Calculated properties

1. SrZn4Cu in Cmmm: PBE (remark: doubtful: it includes the strain energy of another functional's geometry) enthalpy of mixing ΔH_mix from the P6/mmm end members SrCu5 and SrZn5 -5.589 meV/atom